| Crystal | Case | Method | Remark | Energy of the non-flat (heaped or upright) geometry referenced to the flat-lying geometry [eV] |
|---|---|---|---|---|
| a 3-atom Mg cluster on monolayer h-BN | unreacted with the surface | rev-vdW-DF2 | the same calculation in r2SCAN+rVV10 missed its lab check | 0.15 |
| 3-atom Nb cluster on hydroxylated monoclinic HfO2(-111), with 2.3 terminal OH and 2.3 bridging OH per nm² | unreacted with the surface | rev-vdW-DF2 | the same calculation in r2SCAN+rVV10 missed its lab check; may include a change of the surface itself; rests on an intact structure that is metastable against reacting with the surface | 0.73 |
| a 3-atom Fe cluster on monolayer MoTe2 | unreacted with the surface | r2SCAN+rVV10 | this method missed its lab check; an atom lies within the surface; rests on an intact structure that is metastable against reacting with the surface; the flat form isn't level | -1.11 |
| 4-atom Re nucleus on an Ir(111) substrate | unreacted with the surface | DFT-PBEsol | the same calculation in r2SCAN+rVV10 missed its lab check | 1.27 |
| cluster of 5 Pd atoms on α-cristobalite SiO2(101) terminated by 2.4 OSi(CH3)3 and 2.4 OH groups per square nanometer | unreacted with the surface | r2SCAN+rVV10 | this method missed its lab check; may include a change of the surface itself; an atom lies within the surface; the flat form isn't level | -1.36 |
| clean m-ZrO2(-111) surface with an adsorbed Ir_2 cluster | unreacted with the surface | r2SCAN+rVV10 | this method missed its lab check; rests on an intact structure that is metastable against reacting with the surface; the heaped form may be barely stable, or a saddle | 1.88 |
| Ta_4 on clean rutile TiO2(110) | unreacted with the surface | rev-vdW-DF2 | the same calculation in r2SCAN+rVV10 missed its lab check; rests on an intact structure that is metastable against reacting with the surface; depends on the slab's thickness | 2.01 |
| a 4-atom Ni cluster on Si(111), with one CH3 on each top Si atom | unreacted with the surface | HSE06+D3(BJ)//r2SCAN+rVV10 | the same calculation in r2SCAN+rVV10 missed its lab check; an atom lies within the surface; the lowest form lies wholly beneath the top layer; the flat form isn't level | 0.30 |